Computed values

| crystal | space group | functional | result |
|---|---|---|---|
| KTl₃F₆ | P2₁/c | r2SCAN | average Bader volume of K 19.2 Å³; average Bader volume of Tl 25.5 Å³; average Bader volume of F 16.4 Å³ |
| HfTiN₂ | P6₃/mmc | r2SCAN | average Bader volume of Hf 10.1 Å³; average Bader volume of Ti 9.4 Å³; average Bader volume of N 11.6 Å³ |
| MnAu₆Al₂ | C2/m | r2SCAN | average Bader volume of Mn 10.8 Å³; average Bader volume of Au 20.9 Å³; average Bader volume of Al 6.5 Å³ |
| YCo₂GeN | Cmcm | r2SCAN | average Bader volume of Y 13.5 Å³; average Bader volume of Co 12.3 Å³; average Bader volume of Ge 16.2 Å³; average Bader volume of N 12.2 Å³ |
| C8H16N4S2 | C2/c | r2SCAN+rVV10 | average Bader volume of C 7.9 Å³; average Bader volume of H 5.5 Å³; average Bader volume of N 13.2 Å³; average Bader volume of S 31.1 Å³ |
| C₁₄H₁₈Cl₄MoN₂ | C2/m | r2SCAN+rVV10 | average Bader volume of N 12.1 Å³; average Bader volume of H 6.1 Å³; average Bader volume of Mo 11.9 Å³; average Bader volume of C 10.1 Å³; average Bader volume of Cl 30.2 Å³ |
| CaLa2Au6 | P6/mmm | r2SCAN | average Bader volume of Ca 14.2 Å³; average Bader volume of La 21.4 Å³; average Bader volume of Au 26.3 Å³ |
| CaCoRuAs₂ | I4̄m2 | r2SCAN | average Bader volume of Ca 13.9 Å³; average Bader volume of Co 13.0 Å³; average Bader volume of Ru 18.0 Å³; average Bader volume of As 21.7 Å³ |